{"compound": "Cd₅Al₃ intermetallic", "space_group": "Amm2", "system": "-1.5% (001) biaxial strain", "method": "DFT (LDA)", "remark": "doubtful: the cells may differ in a second way, such as a distortion that only some of them made, so their differences needn't come from the stated change", "density of states within about 0.2 eV of the Fermi energy [states/eV per atom]": 0.353}